crystal; system; method; remark; result
the reaction CH3OH* → CH3O* + H* on Mo(110) precovered with 8.0 O per nm²; 1.12 nm² cell; harmonic transition-state theory on optB88-vdW//rev-vdW-DF2; the same calculation in rev-vdW-DF2 missed its lab check on clean surfaces' barriers; "log10 of the rate constant of the forward reaction in s⁻¹ at 200 °C 7.6; log10 of the rate constant of the forward reaction in s⁻¹ at 300 °C 8.6; log10 of the rate constant of the forward reaction in s⁻¹ at 400 °C 9.3; log10 of the backward rate constant in site⁻¹ s⁻¹ at 300 °C and unit coverages -2.5"
the reaction Ru(Me-amd)2(CO)2* → Ru(Me-amd)2(CO)* + CO* on Ru(10-15) precovered with 5.9 CH3 per nm²; 1.69 nm² cell, Me-amd: N,N'-dimethylacetamidinate; harmonic transition-state theory on r2SCAN+rVV10//rev-vdW-DF2; "the same calculation in rev-vdW-DF2 missed its lab check on clean surfaces' barriers; the layer rearranges into a higher form than its reference, and a lower one may exist; the saddle has no imaginary mode on a rigid slab; the search may have missed a lower arrangement of the layer; may be too fast, as any rise to the separated fragments isn't counted"; "log10 of the rate constant of the forward reaction in s⁻¹ at 200 °C 7.2; log10 of the rate constant of the forward reaction in s⁻¹ at 300 °C 8.2; log10 of the rate constant of the forward reaction in s⁻¹ at 400 °C 8.9"